Calculated properties

- Au3CuAg2 (space group C2/m), -1.5% strain applied along the [010] axis: rev-vdW-DF2 DOS within ~0.2 eV of EF 0.255 states/eV per atom
- Mg2Sc2Ni (space group I4/mmm): HSE06 calculated energy band gap 0.0 eV
- MgZn2S3 (space group P-3m1): PBEsol K0 92 GPa
- Cu2MgGeSSe3 (space group Cm), at 2 gigapascals: r2SCAN0 calculated energy band gap 2.6 eV